DFT results

DFT-PBEsol predicts that AlGaAg$_2$S$_4$ (No. 82) has a theoretical largest gap near E$_F$ of 1.374 eV and a theoretical energy gap between occupied and unoccupied states of 1.374 eV.
MACE-MPA-0 (machine-learned potential) predicts that a neutral Mg vacancy (site 3 of 4) in Mg4GeSiO8 (Ima2) (28-atom cell, from the pure elements) has a formation energy of 8.0 eV.
DFT (r2SCAN) predicts that a neutral Ta$_\text{i}$ center in NbTa$_3$N$_4$O$_4$ (No. 8) (36-atom supercell) has a largest atomic shift in the host crystal of 0.426 Å.
DFT-PBEsol gives the (11$\bar{2}$0) surface of YCuOS (No. 160) (thickness t = 5.7 Å) a theoretical E$_g$ of 1.5 eV.